First-principles data

HSE06 at r2SCAN's lattice gives an oxygen self-interstitial paired with a substitutional carbon impurity at the silicon site in α-quartz silica (charge state 0, C1 symmetry) an interatomic distance d_C–O from the defect C, averaged over 4 adjacent O atoms of 1.380 Å and an oxygen–carbon bond length (4th smallest at the defect center) of 1.399 Å.